First-principles data

- Pd$_{2}$AgSn$_{2}$ intermetallic in P-3m1: PET-OMat-S (machine-learned potential) softest optical mode frequency at q = 0 (negative if unstable) 67.97 1/cm
- Sc4IrCu2Zn in R-3m: DFT-PBEsol bulk modulus 109 GPa
- Mo$_{3}$VTe$_{8}$ (molybdenum vanadium telluride) in P-6m2, neutral vanadium antisite on the tellurium site (site 1 of 4), 36-atom simulation cell, with respect to the elemental phases: rVV10 E$_{form}$ 2.69 eV
- Cs$_{2}$CuBrCl$_{6}$ (100) in I4/mmm, 3.7 Å thick film: DFT (LDA) valence band maximum below the vacuum level 6.12 eV
- Hf$_{5}$Ge$_{3}$ (hafnium germanide) in P6$_{3}$/mcm, beryllium-on-germanium substitution, 1 in every 12 substituted: DFT-HSE06 density of electronic states g(E) within roughly 0.4 eV on either side of the Fermi level 0.362 states/eV per atom
- Al$_{7}$SiP$_{6}$As$_{2}$ in Imm2, middle dopant pair: DFT-HSE06 calculated width of the largest electronic gap close to E$_{F}$ 1.894 eV, calculated energy of the lowest unoccupied state relative to the highest occupied state 0.000 eV
- TiRh$_{2}$ intermetallic, (010)-oriented slab, approximately 12 Å thick, with Hf on the outermost Ti sites: DFT-PBEsol average nearest-neighbor distance 2.624 Å, thickness t measured between outermost atomic centres 9.929 Å, shortest interatomic distance between a substituted site and the remainder of the film 2.665 Å
- MnFe$_{3}$N$_{4}$ (manganese iron nitride) in I-42m, copper-on-manganese substitution, 1 in every 4 substituted: DFT-r2SCAN unit-cell parameter a 4.239 Å, cell length c 8.320 Å, doped-site bond distance d$_{avg}$, averaged over the 4 nearest neighbours 1.947 Å, volumetric strain based on volume per atom 0.642 %